When Hf2Pd on GaN(0001) is calculated with r2SCAN with HSE06 band edges (remark: this method failed its lab check), the electron Schottky barrier is 1.43 eV and the hole Schottky barrier is 1.72 eV.

When AlGaAs$_{2}$(001) covered by TiB$_{2}$ is calculated with r2SCAN with HSE06 band edges (remark: this method failed a lab check: a barrier's change between two contacts on one III–V crystal; this method failed a lab check: a barrier's change between two nitrides or other such compounds on Si or Ge), the electron Schottky barrier is 0.86 eV and the hole Schottky barrier is 0.88 eV.